| compound | space group | case | method | remark | result |
|---|---|---|---|---|---|
| AuSbS2 | Pm | - | BEEF-vdW | - | shear modulus (Hill average) 6.31 GPa; Young's modulus (Hill average) 15.85 GPa; Poisson's ratio (Hill average) 0.256 |
| ordered GaP₀.₂Sb₀.₈ | #44 | - | r²SCAN | - | formation energy -0.3 eV per atom |
| KLi₂SbSeS₃ | #8 | - | GGA-PBEsol | - | volume 24 Å³ per atom |
| Ti-W-Cu compound Ti₄WCu₃ | #123 | on the lattice of Ti4WZn3 | r²SCAN | - | density of states within about 0.2 eV of the Fermi level 0.807 states/eV per atom; spin polarisation near the Fermi level 2.98 %; largest spin moment on one atom 0.811 μB |
| In3GaAl2As6 | Pmm2 | on the lattice of In3GaAl2Sb6 | SOGGA11-X | - | theoretical smallest direct gap 0.572 eV |
| ScAsSe₃ | #11 | - | GLLB-SC | - | hole mass (harmonic mean over directions) 0.414 m_e |
| LuSi₂NbO₈ | #119 | - | PET-OMat-S (machine-learned potential) | - | bulk modulus 199 GPa |
| Zr2PtS6 | P-3m1 | +1% uniaxial strain along [1-100] | r2SCAN+D3(BJ) | without LO-TO splitting | highest zone-center phonon 360 cm⁻¹ |